Calculated properties

| compound | space group | theory | atomic volume [Å^3/atom] |
|---|---|---|---|
| GeSn3 | R3m, rhombohedral | GFN1-xTB (tight binding) | 31.2 |